r²SCAN and r²SCAN+rVV10 predicts that LaAgGeTe₃ in P2₁/m has an electronic permittivity of 13.4, an ionic permittivity of 23.3, a refractive index of 3.66, a birefringence of 0.287, a reflectance below the gap of 0.326 and an electronic polarisability of 33.8 Å³ per formula unit.

r²SCAN and HSE06 predicts that GdAlO3 in R-3c has an electronic permittivity of 4.00, an ionic permittivity of 25.3, a refractive index of 2.00, a birefringence of 0.036, a reflectance below the gap of 0.111 and an electronic polarisability of 6.14 Å³ per formula unit.